Simulation summary

Task: estimate the ωB97X-D3(BJ) result for gaseous IrCl3⁻ (doublet, anion of: iridium trichloride) (remark: a ground state's spin is unsure).
Answer: shortest Ir-Cl distance (center to ligand) 2.247 Å, longest Ir-Cl distance (center to ligand) 2.275 Å, smallest Cl-Ir-Cl angle 95 degrees and largest Cl-Ir-Cl angle 169 degrees